DFT results

α-cristobalite SiO2(101) with a single-silanol density of 4.9 nm⁻², band of the O-H stretch of weakly hydrogen-bonded OH bonded to Hf and Si (one mode per cell) at the reacting site after the step Si-O-H* + HfCl4 → Si-O-HfCl3* + HCl (earlier: SiCl4 binds at O-H and loses Cl as HCl, then H2O replaces the grafted group's Cl with OH, releasing HCl (three times)), 1.6 nm² supercell by r2SCAN+rVV10 (remark: such values missed their lab check in r2SCAN+rVV10; the product may have lower forms; rough for a hydrogen-bonded group) => anharmonic frequency (Morse estimate) 3378 cm⁻¹